Computed values

When VSnPtSe$_6$ [Cm] (ferromagnetic order) is calculated with DFT-LDA (remark: doubtful: it includes the strain energy of another functional's geometry), the ΔH$_f$ is -0.36 eV atom⁻¹.
We ran GAM on V$_2$Cu$_3$Ni$_3$ [Pmmm] (remark: doubtful: it includes the strain energy of another functional's geometry) and found that its ΔH$_f$ is 0.14 eV atom⁻¹.
We ran optB88-vdW on Ag$_2$Zn$_2$AlGaS$_6$ [P1] (remark: doubtful: it includes the strain energy of another functional's geometry) and found that its ΔH$_f$ is -0.82 eV atom⁻¹.
When HfMgTi$_2$P$_2$ [I4mm] is calculated with SevenNet-0 (machine-learned potential), the ΔH$_f$ is -0.90 eV atom⁻¹.
When HgZn$_3$Se$_2$Te$_2$ [R3m] is calculated with r2SCAN meta-GGA, the ΔH$_f$ is -0.53 eV atom⁻¹.
When SnSSe [Ima2] is calculated with optB88-vdW, the ΔH$_f$ is -0.31 eV atom⁻¹.
We ran DFT (PBEsol) on CuCoCl$_3$Br [P1] and found that its ΔH$_f$ is -0.54 eV atom⁻¹.
We ran r2SCAN+D3(BJ) on NbZnGa [P63/mmc] and found that its ΔH$_f$ is -0.18 eV atom⁻¹.